Calculated properties

crystal & case & functional & remark & result \\
\hline
amorphous TiO$_{2}$ with 4.1×10¹⁴ OH/cm² & TiCl4 adsorbed on a full inhibitor layer of butanethiol (bound by BuSH + OH* → C4H9S* + H2O; 2.7 per nm²), 1.46 nm² slab cell, gas phase at 10 Pa & transition-state theory on rev-vdW-DF2//r2SCAN+rVV10 & not checked against measurements; one patch of a glass that a learned potential made; with estimated vibrations & log10 θ$_{eq}$ of the intact molecule at 250 °C, neglecting reactions -0.4 \\
M-phase (P21/c) HfO$_{2}$ (100) film with 6 layers of metal ions and vacuum on both sides & under +1.5% biaxial strain, clean surfaces & r2SCAN+rVV10 & not checked against measurements & interlayer spacing between cation layers 1 and 2 (numbered from the surface, averaged over both faces) 2.152 angstrom; interlayer spacing between cation layers 2 and 3 (numbered from the surface, averaged over both faces) 2.762 angstrom; interlayer spacing between cation layers 3 and 4 (numbered from the surface, averaged over both faces) 2.199 angstrom \\